Computed values

1. Pd₃BrCl₅ (#2): HSE06 computed band gap 2.16 eV